First-principles data

* rhombohedral titanium niobium antimonide Ti₃Nb₃Sb₂ (R32, no. 155): r2SCAN+rVV10 net magnetic moment μ 0.00 μB/atom
* cubic zinc indium oxide ZnIn₅O₈ (F4̄3m, no. 216): r2SCAN+rVV10 smallest principal plasma frequency ħω_p 3.07 eV, principal plasma energy ratio ħω_p,mid/ħω_p,max 1, integrated solar absorptance A_sol of an optically flat surface 68 %, luminous transmittance in daylight (200 nm film) 64 %, −ε′/ε″ (555 nm) 0.00, reflectance at 555 nm 2 %